Calculated properties

Ba2SiVS6 (P-3m1); PBEsol; electronic density of states near the Fermi level (within about 0.2 eV): 0.375 states/eV per atom